r²SCAN predicts that an O atom (bonded to 2 Ga and 1 Zn at 1.84 to 2.04 Å) in reduced-density amorphous InGaZnO₄ (ρ = 5.24 g cm⁻³) (sample 5, generated by quenching, no defect introduced) (remark: such values missed their lab check; a learned potential made the glass; the sign means little, as η is near 1) has a ¹⁷O QCC (C_Q) of 5.55 MHz and an EFG tensor asymmetry of 0.90.
HSE06 on r2SCAN geometries predicts that an O atom (bonded to 1 In, 2 Ga and 1 Zn; 2.83 Å from the defect) at interstitial H (charge -1; as H on metal; nearest metals Ga at 1.6 Å, Zn at 2.0 Å, Zn at 2.1 Å, Zn at 3.2 Å and Zn at 3.3 Å) in amorphous mixed oxide of indium, gallium and zinc in the atomic proportions 1:3:6 (remark: such values missed their lab check; a learned potential made the glass; usually not the lowest form at this charge) has a ¹⁷O QCC (C_Q) of 3.26 MHz.